First-principles data

* GaInO4Zn (space group P2/m), substitutional phosphorus impurity at the oxygen site, ordered-cation cell, O site, neighbours 2 Ga + 2 Zn, d_avg = 2.03 Å, M = 1 μB (q = 0), M = 0 μB (q = -1), metastable at q = -1: r2SCAN + one-dimensional multiphonon theory with HSE06 coupling (remark: one charge is never the lowest (negative U); other routes probably dominate; such values missed their lab check badly, and real capture can be far faster) hole-capture cross section of the -1 charge state at 300 K, direct multiphonon process 8.2e-17 cm²
* diamond-cubic Ge (space group Fd-3m), Ir on Ge's site, net spin 0 μB at charge +1 and 1 μB at charge 0: HISS + one-dimensional multiphonon theory with HSE06 coupling (remark: the carrier changes its orbital on the way; other routes probably dominate; such values missed their lab check badly, and real capture can be far faster) hole-capture cross section of the 0 charge state at 300 K, direct multiphonon process 6e-16 cm²
* zinc-blende InP (space group F-43m), O on P's site, net spin 0 μB at charge +1 and 1 μB at charge 0: HISS + one-dimensional multiphonon theory with HSE06 coupling (remark: such values missed their lab check badly, and real capture can be far faster) σn(T = 300 K) for direct multiphonon capture of an electron at a defect of charge +1 4.8e-14 cm²
* beta-Si3N4 (space group P63/m), P on N's site, on the N site with 3 Si neighbours at a mean 1.74 Å, net spin 1 μB at charge +1 and 0 μB at charge 0, in a metastable form at charge +1: HSE06 + one-dimensional multiphonon theory (remark: one charge is never the lowest (negative U); one vibration describes it poorly; from an extrapolated curve; such values missed their lab check badly, and real capture can be far faster) hole-capture cross section of the 0 charge state at 300 K, direct multiphonon process 9.4e-15 cm², hole-capture cross section of the 0 charge state at 150 K, direct multiphonon process 1.4e-14 cm², hole-capture cross section of the 0 charge state at 450 K, direct multiphonon process 7.2e-15 cm², hole capture coefficient Cp at 300 K by direct multiphonon capture, initial charge state 0 1.1e-07 cm³/s, local Arrhenius activation energy of the cross-section for capturing a hole at charge 0, near 300 K -0.02 eV